Calculated properties

When rhombohedral Sc2SiGeSe6 [R3] is calculated with MS2, the theoretical band gap is 1.5 eV.
We ran DFT-r2SCAN on CuGaGe [F-43m] and found that its formation energy is 0.0 eV per atom.
We ran Stillinger-Weber (force field) on monoclinic Cd2HgSTe2 [Cm] (remark: without LO-TO splitting) and found that its highest zone-center phonon frequency is 348 cm⁻¹.
When tetragonal SnCdS2 [P4/mmm] is calculated with r2SCAN+rVV10, the formation energy is -0.6 eV per atom.
We ran DFT-PBEsol on monoclinic CsKAg2O4 [C2] (under biaxial strain of -3% in the (001) plane) (remark: without LO-TO splitting) and found that its highest zone-center phonon frequency is 590 cm⁻¹.
When monoclinic Ag2PbCl4 [C2/m] is calculated with DFT-r2SCAN, the density is 4.854 g/cm³, the mean distance to the nearest neighbour is 2.594 Å, the lattice constant a is 11.88 Å, the lattice constant b is 4.399 Å, the lattice constant c is 7.593 Å and the β of the conventional cell is 103.2 °.
When KCaI2Br [P1] is calculated with DFT-HSE06, the formation energy is -1.9 eV per atom.
We ran DFT-r2SCAN on trigonal BaLaGa2Ge2 [P-3m1] and found that its density of states within about 0.2 eV of the Fermi level is 0.439 states/eV per atom, its Drude plasma energy (mean over directions) is 3.200 eV, its Drude plasma energy (in the basal plane) is 3.280 eV, its Drude plasma energy (along c) is 3.034 eV, its resistivity times mean free path, ρλ (mean over directions) is 23.02 10⁻¹⁶ Ω m² and its resistivity times mean free path, ρλ (in the basal plane) is 22.99 10⁻¹⁶ Ω m².
We ran DFT (LDA) on triclinic La4Lu3ScO12 [P-1] (remark: doubtful: it includes the strain energy of another functional's geometry) and found that its energy of mixing from LaLuO3 and LaScO3 in the Pnma structure is 5.929 meV/atom.
We ran DFT (LDA) on tetragonal NbNi2Zn [P4/mmm] and found that its volume is 12 Å³ per atom.
We ran PET-OMat-S (machine-learned potential) on Sc2TeSeH2 [P-6m2] and found that its volume is 15 Å³ per atom.
When monoclinic Sr2ThAg2S5 [C2/m] is calculated with DFT-PBEsol (remark: without LO-TO splitting), the highest zone-center phonon frequency is 305 cm⁻¹.